crystal  space group  case  theory  remark  result
AlN (aluminum nitride)  P63mc  B4 structure, compression ∥ [2-1-10], uniaxial stress state  r²SCAN  -  transverse strain along [0001] at 12% compressive strain 1.8 %; transverse strain along [0001] at 14% compressive strain 2.1 %
C  P63/mmc  graphitic structure, in tension along [0001], other stresses relaxed  r2SCAN+rVV10  -  ε_trans along [2-1-10] at ε_axial = +1% 0.0 %; ε_trans along [2-1-10] at ε_axial = +2.5% 0.0 %; ε_trans along [2-1-10] at ε_axial = +5% 0.0 %; ε_trans along [2-1-10] at ε_axial = +7.5% 0.0 %; ε_trans along [2-1-10] at ε_axial = +10% 0.0 %; ε_trans along [2-1-10] at ε_axial = +12.5% 0.0 %
Si  Fd-3m  ordered alloy with Ti on 1 of 16 Si sites, neutral Si15Ti cell of symmetry F-43m, in tension along [111], other stresses relaxed  r²SCAN  -  transverse strain ε⊥ orthogonal to [1-10] and the load under an applied tensile strain of 15% -2.8 %; transverse strain ε⊥ orthogonal to [1-10] and the load under an applied tensile strain of 17.5% -3.1 %; transverse strain ε⊥ orthogonal to [1-10] and the load under an applied tensile strain of 18.4% -3.3 %; transverse strain ε⊥ orthogonal to [1-10] and the load under an applied tensile strain of 20% -3.5 %; transverse strain ε⊥ orthogonal to [1-10] and the load under an applied tensile strain of 22.5% -3.5 %
InP (indium(III) phosphide)  F-43m  constant hydrostatic P = 4 GPa, tension ∥ [100], other σij relaxed, σ and ε referenced to the state under P alone  r²SCAN  -  transverse strain ε⊥ orthogonal to [010] and the load under an applied tensile strain of 15% -4.8 %; transverse strain ε⊥ orthogonal to [010] and the load under an applied tensile strain of 17.5% -5.4 %; transverse strain ε⊥ orthogonal to [010] and the load under an applied tensile strain of 20% -6.0 %; transverse strain ε⊥ orthogonal to [010] and the load under an applied tensile strain of 22.5% -6.5 %; transverse strain ε⊥ orthogonal to [010] and the load under an applied tensile strain of 25% -6.9 %
LiNbO3  R3c  LiNbO3-type structure, in compression along [2-1-10], other stresses relaxed  r²SCAN  -  transverse strain along [01-10] at 12% compressive strain 4.8 %; transverse strain along [01-10] at 14% compressive strain 6.4 %; transverse strain along [01-10] at 16% compressive strain 8.6 %
Rh (rhodium metal)  Fm-3m  uniaxial tension along [100] superimposed on a constant hydrostatic tensile stress of 2 GPa, other stress components relaxed, stress and strain relative to the hydrostatic state  r²SCAN  run without spin, though a magnetic state lies lower at the highest stress; past the first instability in r2SCAN  ε_trans along [010] at ε_axial = +12.5% -3.0 %; ε_trans along [010] at ε_axial = +15% -3.5 %; ε_trans along [010] at ε_axial = +17.5% -4.1 %; ε_trans along [010] at ε_axial = +20% -4.7 %; ε_trans along [010] at ε_axial = +22.5% -5.1 %; ε_trans along [010] at ε_axial = +25% -5.5 %
Ru (ruthenium metal)  P63/mmc  under [2-1-10] uniaxial compressive stress  r²SCAN  -  lateral strain normal to both the load axis and [0001] at 0.8% axial compression 0.2 %; lateral strain normal to both the load axis and [0001] at 2% axial compression 0.5 %; lateral strain normal to both the load axis and [0001] at 4% axial compression 1.1 %; lateral strain normal to both the load axis and [0001] at 6% axial compression 1.7 %; lateral strain normal to both the load axis and [0001] at 8% axial compression 2.4 %; lateral strain normal to both the load axis and [0001] at 10% axial compression 3.1 %
GaN (gallium(III) nitride)  P63mc  wurtzite, uniaxial tension along [2-1-13], all other stress components relaxed  r²SCAN  -  ε_trans along [01-10] at ε_axial = +15% -1.5 %; ε_trans along [01-10] at ε_axial = +17.5% -1.5 %; ε_trans along [01-10] at ε_axial = +20% -1.4 %; ε_trans along [01-10] at ε_axial = +21.2% -1.3 %; ε_trans along [01-10] at ε_axial = +22.5% -0.7 %
GaAs  F-43m  ordered alloy with C on 1 of 8 As sites, neutral Ga8As7C cell of symmetry F-43m, in tension along [111], other stresses relaxed  r²SCAN  -  ε_trans along [1-10] at ε_axial = +1% -0.2 %; ε_trans along [1-10] at ε_axial = +2.5% -0.5 %; ε_trans along [1-10] at ε_axial = +5% -1.0 %; ε_trans along [1-10] at ε_axial = +7.5% -1.4 %; ε_trans along [1-10] at ε_axial = +10% -1.7 %; ε_trans along [1-10] at ε_axial = +12.5% -1.9 %
TiN (titanium mononitride)  Fm-3m  tensile axis ∥ [111], all other σij = 0  r²SCAN  -  transverse strain ε⊥ orthogonal to [1-10] and the load under an applied tensile strain of 1% -0.2 %; transverse strain ε⊥ orthogonal to [1-10] and the load under an applied tensile strain of 2.5% -0.6 %; transverse strain ε⊥ orthogonal to [1-10] and the load under an applied tensile strain of 5% -1.1 %; transverse strain ε⊥ orthogonal to [1-10] and the load under an applied tensile strain of 7.5% -1.6 %; transverse strain ε⊥ orthogonal to [1-10] and the load under an applied tensile strain of 10% -2.0 %; transverse strain ε⊥ orthogonal to [1-10] and the load under an applied tensile strain of 12.5% -2.4 %
Al (aluminum)  Fm-3m  under [111] uniaxial compressive stress  r²SCAN  past the first instability in r2SCAN  transverse strain along [1-10] at 14% compressive strain 7.6 %; transverse strain along [1-10] at 15% compressive strain 8.8 %; transverse strain along [1-10] at 16% compressive strain 10.2 %
MoSi2 (molybdenum disilicide)  I4/mmm  C11b-type, [001] compression, transverse and shear stresses relaxed  r²SCAN  past the first instability in r2SCAN  transverse strain along [100] at 18% compressive strain 5.9 %; transverse strain along [100] at 20% compressive strain 6.9 %; transverse strain along [100] at 22% compressive strain 7.7 %; transverse strain along [100] at 24% compressive strain 8.5 %; transverse strain along [100] at 26% compressive strain 9.3 %; transverse strain along [100] at 28% compressive strain 10.2 %
Ge  Fd-3m  ordered alloy with Si on 1 of 8 Ge sites, neutral Ge7Si cell of symmetry P-43m, in tension along [111], other stresses relaxed  r²SCAN  -  transverse strain ε⊥ orthogonal to [1-10] and the load under an applied tensile strain of 1% -0.1 %; transverse strain ε⊥ orthogonal to [1-10] and the load under an applied tensile strain of 2.5% -0.3 %; transverse strain ε⊥ orthogonal to [1-10] and the load under an applied tensile strain of 5% -0.5 %; transverse strain ε⊥ orthogonal to [1-10] and the load under an applied tensile strain of 7.5% -0.7 %; transverse strain ε⊥ orthogonal to [1-10] and the load under an applied tensile strain of 10% -1.0 %; transverse strain ε⊥ orthogonal to [1-10] and the load under an applied tensile strain of 12.5% -1.0 %
Ir (iridium)  Fm-3m  tensile axis ∥ [111], all other σij = 0  r²SCAN  -  ε_trans along [1-10] at ε_axial = +1% -0.2 %; ε_trans along [1-10] at ε_axial = +2.5% -0.5 %; ε_trans along [1-10] at ε_axial = +5% -0.9 %; ε_trans along [1-10] at ε_axial = +7.5% -1.2 %